{"formula": "the reaction Rh(CH2CHCHCH2)(Cp)* → Rh(cyclo[CCHCHCHCH])(CH2CHCHCH2)* + H* on Rh(211) precovered with 7.3 CO per nm²", "case": "1.78 nm² cell", "xc": "harmonic transition-state theory on RPBE//rev-vdW-DF2", "remark": "may be too fast, as any rise to the separated fragments isn't counted", "log10 k_f(200 °C) in s⁻¹": -1.5, "log10 k_f(300 °C) in s⁻¹": 1.0, "log10 k_f(400 °C) in s⁻¹": 2.8, "base-10 logarithm of the reaction probability per incident gas molecule at 300 °C, if not blocked by the layer": -17.6}
{"formula": "surface reaction CH₂CHCH₂(ads) → CH₂CHCH(ads) + H(ads) on Co/Si-terminated CoSi(100) with 13.7 Si adatoms per nm²", "case": "simulation cell of 1.17 nm² in the surface plane", "xc": "harmonic transition-state theory on RPBE//rev-vdW-DF2", "remark": "the surface itself rearranges; the layer rearranges into a higher form than its reference, and a lower one may exist", "log10 k_f(200 °C) in s⁻¹": -7.0, "log10 k_f(300 °C) in s⁻¹": -3.4, "log10 k_f(400 °C) in s⁻¹": -0.9, "300 °C reverse rate constant per site at unit coverages, log10(k/s⁻¹)": -5.5}
{"formula": "ScSi(010) surface reaction cyclo[C(CH₃)CH₂CH₂CH₂CH₂](ad) → cyclo[C(CH₃)CH₂CH₂CH₂CH](ad) + H(ad) (Sc/Si-terminated, axis convention c < a < b)", "xc": "harmonic transition-state theory on rev-vdW-DF2", "remark": "this method missed its lab check on barriers", "log10 k_f(200 °C) in s⁻¹": 6.3, "log10 k_f(300 °C) in s⁻¹": 7.5, "log10 k_f(400 °C) in s⁻¹": 8.4, "300 °C reverse rate constant per site at unit coverages, log10(k/s⁻¹)": 7.6}
{"formula": "reaction Al(N(CH3)2)2(Me-amd)* → Al(N(CH3)2)(Me-amd)* + N(CH3)2* on Al-terminated NiAl(100)", "case": "Me-amd: N,N'-dimethylacetamidinate", "xc": "harmonic transition-state theory on rev-vdW-DF2", "remark": "this method missed its lab check on barriers; the barrier may be far too high, as the path may not begin at the reactant's lowest pose; no saddle, as the path falls straight to the products", "log10 k_f(200 °C) in s⁻¹": 4.9, "log10 k_f(300 °C) in s⁻¹": 6.3, "log10 k_f(400 °C) in s⁻¹": 7.3, "300 °C reverse rate constant per site at unit coverages, log10(k/s⁻¹)": 5.2, "log10 of the reactive sticking probability at 300 °C": 0.0}
{"formula": "the reaction HCOOH* → COOH* + H* on Mo(110) precovered with 7.1 CO per nm²", "case": "1.12 nm² cell", "xc": "harmonic transition-state theory on optB88-vdW//rev-vdW-DF2", "remark": "the same calculation in rev-vdW-DF2 missed its lab check on clean surfaces' barriers; the barrier may be too high, as the path starts above the reactants' lowest state", "log10 k_f(200 °C) in s⁻¹": 9.6, "log10 k_f(300 °C) in s⁻¹": 10.2, "log10 k_f(400 °C) in s⁻¹": 10.7, "300 °C reverse rate constant per site at unit coverages, log10(k/s⁻¹)": 5.0}
{"formula": "surface step SiH₄* + F* → SiH₃* + HF* on the Si-terminated (112) surface of tetragonal MoSi₂ with 9.7 pre-adsorbed F per nm²", "case": "simulation cell of 1.24 nm² in the surface plane", "xc": "harmonic transition-state theory on rev-vdW-DF2", "remark": "this method missed its lab check on clean surfaces' barriers; the surface itself rearranges; the layer rearranges into a higher form than its reference, and a lower one may exist; may include a further rebuilding of the surface", "common logarithm of the rate constant of the forward reaction in s⁻¹ per site, at 200 °C and unit coverages": -12.0, "common logarithm of the rate constant of the forward reaction in s⁻¹ per site, at 300 °C and unit coverages": -7.8, "common logarithm of the rate constant of the forward reaction in s⁻¹ per site, at 400 °C and unit coverages": -4.8, "300 °C reverse rate constant per site at unit coverages, log10(k/s⁻¹)": -0.3}
{"formula": "reaction HfCp2(NH)* → HfCp(NH)* + (Cp)* on Hf/N-terminated HfN(100)", "xc": "harmonic transition-state theory on RPBE//rev-vdW-DF2", "remark": "an adsorbate's ring lies on the surface, and has nearly left its metal", "log10 k_f(200 °C) in s⁻¹": 13.0, "log10 k_f(300 °C) in s⁻¹": 13.1, "log10 k_f(400 °C) in s⁻¹": 13.1}
{"formula": "reaction Al(CH3)2Cl* → Al(CH3)Cl* + CH3* on Al-terminated RuAl(100) precovered with 1.9 dmbd per nm²", "case": "1.61 nm² cell, dmbd: 2,3-dimethylbutadiene", "xc": "harmonic transition-state theory on optB88-vdW//rev-vdW-DF2", "remark": "the same calculation in rev-vdW-DF2 missed its lab check on clean surfaces' barriers; may be too fast, as any rise to the separated fragments isn't counted", "log10 k_f(200 °C) in s⁻¹": 4.9, "log10 k_f(300 °C) in s⁻¹": 6.4, "log10 k_f(400 °C) in s⁻¹": 7.4, "base-10 logarithm of the reaction probability per incident gas molecule at 300 °C, if not blocked by the layer": -0.1}